Calculated properties

The reaction [C6H5S]* + MoO2Cl2 → Cl* + [C6H5S]MoO2Cl at a full inhibitor layer of benzenethiol (bound by PhSH + NH2* → C6H5S* + NH3; 3.4 per nm²) on amorphous Si3N4 with 4.3 NH2 and 4.3 NH per nm² (1.16 nm² cell) was studied in r²SCAN+rVV10 (remark: one patch of a glass that a learned potential made; the slab has a lower form), where its q_Bader of the reacting Si atom at the transition state equals 3.00 e, its q_Bader of the reacting S atom at the transition state equals -0.48 e, its q_Bader of the reacting Mo atom at the transition state equals 2.40 e and its q_Bader of the reacting Cl atom at the transition state equals -0.61 e.